Zr2Si2SO7 (#8) / SevenNet-l3i5 (machine-learned potential) / bulk modulus K 105 GPa
Al4CuRu (#65), (100) in-plane biaxial strain of -0.5% / PBEsol / density of states within about 0.2 eV of the Fermi energy 0.323 states/eV per atom / strain energy per atom 0.568 meV atom⁻¹ / mean biaxial stress (tension positive) -1.296 GPa